amorphous GaZnO_x (Ga/Zn = 1/5), Zn atom (bonded to 4 O at 1.92 to 2.26 Å), pristine structure from quench run 6 by r²SCAN with semicore states (remark: such values missed their lab check; a learned potential made the glass) => nuclear quadrupole coupling constant C_Q of ⁶⁷Zn 33.9 MHz
amorphous GaZnO_x (Ga/Zn = 1/2), Zn atom (bonded to 3 O; 2.12 Å from the defect) at an O vacancy holding one H (charge +1; as H on metal; the missing O was bonded to 4 Zn; nearest metals Zn at 1.7 Å, Zn at 1.9 Å, Zn at 2.1 Å, Zn at 2.4 Å and Zn at 3.4 Å) by LAK on r²SCAN geometries (remark: such values missed their lab check; a learned potential made the glass) => nuclear quadrupole coupling constant C_Q of ⁶⁷Zn 46.6 MHz
amorphous InZnO_x (In/Zn = 1/2), Zn atom (neighbours O at 1.94, 1.99 and 2.01 Å; H at 1.68 Å; nearest metal Zn at 2.94 Å; 1.68 Å from the defect) at an O vacancy holding two H (charge +2; as one H on metal and a hydroxyl; the missing O was bonded to 2 In and 2 Zn; nearest metals Zn at 1.9 Å, In at 2.4 Å, Zn at 2.7 Å, In at 2.7 Å and Zn at 3.1 Å) by r2SCAN meta-GGA (remark: such values missed their lab check; a learned potential made the glass) => nuclear quadrupole coupling constant C_Q of ⁶⁷Zn -15.3 MHz, electric field gradient asymmetry parameter 0.67
amorphous GaZnO_x (Ga/Zn = 2/1), Zn atom (bonded to 4 O; 3.99 Å from the defect) at interstitial H (charge -1; as H on metal; nearest metals Ga at 1.6 Å, Ga at 2.5 Å, Ga at 2.9 Å, Ga at 3.0 Å and Ga at 3.2 Å) by HSE06 on r²SCAN geometries (remark: such values missed their lab check; a learned potential made the glass; usually not the lowest form at this charge) => nuclear quadrupole coupling constant C_Q of ⁶⁷Zn 26.7 MHz
amorphous GaZnO_x (Ga/Zn = 1/1), Zn atom (bonded to 4 O; 2.43 Å from the defect) at interstitial H (charge -1; as a hydroxyl; nearest metals Zn at 2.4 Å, Zn at 2.4 Å, Zn at 2.6 Å, Zn at 2.7 Å and Zn at 3.2 Å) by r2SCAN meta-GGA (remark: such values missed their lab check; a learned potential made the glass; metals trap two of the electrons; includes a lasting rearrangement of the glass) => nuclear quadrupole coupling constant C_Q of ⁶⁷Zn -7.8 MHz, electric field gradient asymmetry parameter 0.45
amorphous In-Zn oxide (In:Zn = 1:5), Zn atom (bonded to 4 O; 2.27 Å from the defect) at interstitial H (charge +1; as a hydroxyl; nearest metals Zn at 2.3 Å, Zn at 2.4 Å, Zn at 2.5 Å, Zn at 2.5 Å and Zn at 2.8 Å) by r2SCAN meta-GGA (remark: such values missed their lab check; a learned potential made the glass; the sign means little, as η is near 1) => nuclear quadrupole coupling constant C_Q of ⁶⁷Zn 16.1 MHz, electric field gradient asymmetry parameter 0.96
amorphous In-Ga-Zn oxide (In:Ga:Zn = 2:1:3), Zn atom (bonded to 4 O; to 5 O without the defect; 2.34 Å from the defect) at an O vacancy holding one H (charge +1; as H on metal; the missing O was bonded to 1 Ga and 3 Zn; nearest metals Zn at 1.8 Å, Zn at 2.0 Å, Zn at 2.3 Å, Ga at 2.9 Å and Zn at 3.4 Å) by r2SCAN meta-GGA (remark: such values missed their lab check; a learned potential made the glass) => nuclear quadrupole coupling constant C_Q of ⁶⁷Zn -10.7 MHz, electric field gradient asymmetry parameter 0.47